compound, symmetry, case, method, result
V3O5F, Pmn21, -, DFT (r2SCAN), magnetisation μ0M 0.51 T; spin polarization P at the Fermi energy 100 %
chalcopyrite InGaP2, I-42d, Si at the Ga position, r2SCAN with HSE06 band edges, (+1/0) donor level above the valence band 1.95 eV; (+1/0) donor level below the conduction band 0.01 eV
SrGe7P12(10-11) slab, R-3, "Ge termination above P, from the bulk band edges", hybrid DFT (HSE06), conduction band minimum below the vacuum level 3.86 eV
BaBi2O6, Fddd, "(111) surface, ending in O over O, Ba and O", DFT (r2SCAN), scalar surface stress ½ Tr f (positive if tensile) -0.3 N/m